First-principles data

We ran HSE06-D3(BJ)//r2SCAN+rVV10 on Si2H6 adsorbed on methylated amorphous SiO2 (a model of SiOCH), with 2.8 Si-CH3 and 1.4 OH per nm² (1.45 nm² cell) (remark: not checked against measurements; one patch of a glass that a learned potential made; the slab may have a lower form) and found that its molecular adsorption energy, E(surface + molecule) − E(surface) − E(molecule) is -0.57 eV.